First-principles data

Compound  Symmetry  Functional  Onset of direct absorption at 1 per μm [eV]  Theoretical onset above band gap [eV]  Onset of direct absorption at 10 per μm [eV]  Direct absorption at 589 nm [per μm]  Efficiency of an ideal solar cell 0.5 μm thick by direct absorption [%]
triclinic CuMg2WO6  P1, triclinic  r2SCAN shifted to the HSE06 gap  3.12  0.03  3.58  0.00  3.2
monoclinic KUGeO5  C2/c, monoclinic  r2SCAN+U shifted to the HSE06 gap  5.17  1.29  5.47  0.00  0.0
SrFe2(PO4)2  P21/c  r2SCAN+U shifted to the HSE06 gap  4.41  0.39  6.11  0.00  0.0
C6H8ClN3O5  P-1  r2SCAN+rVV10 shifted to the HSE06 gap  4.27  0.10  4.27  0.00  0.0